indium gallium zinc oxide (InGaZnO4) (P2/m), vacant In site complexed with a substitutional Hf impurity at the In site, Ga and Zn ordered in rows, charge -1, spin 1/2, on the In site with 6 O at a mean 2.19 Å and the In site with 6 O at a mean 2.19 Å, about C1 symmetry, nucleus: Zn with 5 O at 1.97 to 2.20 Å, 2.02 Å from the atom with the most spin by DD-PBE0 on HSE06 geometries (remark: the isotropic part lacks core polarization) → ⁶⁷Zn Fermi contact parameter a -17.5 MHz, b(⁶⁷Zn) (hyperfine convention A∥ = a + 2b) 1.96 MHz
single Ru adatom on the Mo(211) surface by r2SCAN+rVV10 (remark: this method missed its lab check on metal adatoms; the program warned about an electronic state; the slab's magnetism may be an artefact) → energy of adsorption from the free atom (negative for stable adsorption) -6.278 eV
a free-standing (101) film of 8 cation layers cut from polar orthorhombic (Pca21) HfO2, polar axis c, bare by one-shot HSE06 on r2SCAN+rVV10 orbitals and geometries (remark: not checked against measurements) → relative energy of the parent bulk polymorph, referenced to bulk monoclinic P21/c 71.9 meV per cation
splitting of SiHCH3* into co-products CH3* and SiH* on the (0001) face of ruthenium by rev-vdW-DF2 (remark: the barrier may be far too high, as the path may not begin at the reactant's lowest pose) → C-Si bond length in the transition state (breaking bond) 2.27 angstrom, absolute value of the transition-state imaginary frequency, frozen slab 181 1/cm, Bader charge on the adsorbate in the transition state (net) 0.33 e, ZPVE correction to the forward barrier height -0.01 eV
quartz (silicon(IV) oxide) (P3_221), substitutional Re impurity at the Si site by r2SCAN with HSE06 band edges → ZPL position for electron capture by a center of charge +1 3.90 eV, reorganisation energy λ for electron capture by a centre of charge +1 1.32 eV, mean energy of the phonons coupled to electron capture by a center of charge +1 84 meV, classical NMP barrier (e⁻ capture, initial charge state +1) 1.25 eV, emission FWHM at 300 K for electron capture in charge state +1 0.82 eV
OH-terminated α-Al2O3(0001) with 15.3 bridging OH nm⁻², band of the umbrella of SiH3 bonded to O (one mode per cell) at the reacting site after the step O-H* + SiH3(NSi2H6) → O-SiH3* + disilazane, cell area 1.4 nm² by PBEsol (remark: not checked against measurements; the product may have lower forms) → I_IR per cell (E ⊥ surface) 87 km/mol
Si(111), with one H on each top Si atom, etch step (*Si)2SiF2 + HF(g) + HF(g) → (*Si)SiF3 + *SiH + HF(g) (HF breaking the Si-Si back bond, with a second HF as the proton's relay; once the site has reacted with 1 HF), 1.15 nm² cell by r2SCAN+rVV10 → ΔE_ZPE for the barrier measured from the adsorbed state -0.15 eV, zero-point energy correction to the transition-state energy, relative to the separated reactants 0.00 eV, ΔZPE of co-adsorption of both reactants, pre-reaction 0.15 eV, zero-point vibrational energy correction to the overall reaction energy, separated reactants to separated products 0.04 eV
a-Si3N4 with 4.3 NH2/nm² and 4.3 NH/nm², reaction [C4H8O]* + Ru(dmbd)(CO)3 → [C4H8O]Ru(dmbd)(CO)2* + CO (Ru(dmbd)(CO)3 = tricarbonyl(2,3-dimethylbutadiene)ruthenium) at a full inhibitor layer of butanal (bound by butanal → C4H8O*; 0.9 per nm²), cell footprint 1.16 nm², gas pressure set to 10 Pa by transition-state theory on ωB97M-V//r2SCAN+rVV10 (remark: not checked against measurements; a spectator ligand has slipped on or left its metal; its edge-sharing tetrahedra may be unusually reactive; no saddle was found; one patch of a glass that a learned potential made; the products lie above the transition state; the slab has a lower form; with estimated vibrations) → base-10 logarithm of the per-site net rate in s⁻¹ at 150 °C, assuming no competing reactions -20.0, base-10 logarithm of the per-site net rate in s⁻¹ at 250 °C, assuming no competing reactions -16.0, base-10 logarithm of the per-site net rate in s⁻¹ at 350 °C, assuming no competing reactions -13.4